Calculated properties

We ran r2SCAN on HfSn6S8 (Fm-3m, cubic) and found that its calculated Kane parameter Ep for the transition across the lowest direct bandgap is 2.36 eV.
When Ge5As4P25 (P-1, triclinic) (gap: HSE06, wavelength: 589, thickness: 500) is calculated with r2SCAN+rVV10, the calculated Kane parameter Ep for the transition across the lowest direct bandgap is 0.99 eV.
We ran r2SCAN+rVV10 on In2SnSe3 (P3m1, trigonal) and found that its calculated Kane parameter Ep for the transition across the lowest direct bandgap is 2.54 eV.
We ran r2SCAN on Ge2Se3 (Cmcm, orthorhombic) and found that its calculated Kane parameter Ep for the transition across the lowest direct bandgap is 0.00 eV.
We ran r2SCAN+U on SnWO4 (Pnna) and found that its calculated Kane parameter Ep for the transition across the lowest direct bandgap is 0.04 eV, its calculated absorption onset offset E_onset − Eg is 0.59 eV, its double refraction for 589 nm light is 0.477 and its n(589 nm) is 3.06.
We ran r2SCAN on Zn2Ti3O8 (P-1) (gap: G0W0, wavelength: 589, thickness: 500) and found that its calculated Kane parameter Ep for the transition across the lowest direct bandgap is 0.02 eV.
We ran r2SCAN on SiAs5 (P2/m, monoclinic) (gap: HSE06, wavelength: 589, thickness: 500) and found that its calculated Kane parameter Ep for the transition across the lowest direct bandgap is 0.58 eV.
We ran r2SCAN+rVV10 on In8TeS7 (R3m) and found that its calculated Kane parameter Ep for the transition across the lowest direct bandgap is 2.28 eV.
When Si13F42 (Pm, monoclinic) is calculated with r2SCAN, the calculated Kane parameter Ep for the transition across the lowest direct bandgap is 2.68 eV.
When BaIn4Te7 (Pmn2_1, orthorhombic) is calculated with r2SCAN+rVV10, the calculated Kane parameter Ep for the transition across the lowest direct bandgap is 0.11 eV.
When LaTcO5 (Cmcm, orthorhombic) is calculated with r2SCAN, the calculated Kane parameter Ep for the transition across the lowest direct bandgap is 0.00 eV.
We ran r2SCAN on GaO (Pbca) and found that its calculated Kane parameter Ep for the transition across the lowest direct bandgap is 4.42 eV.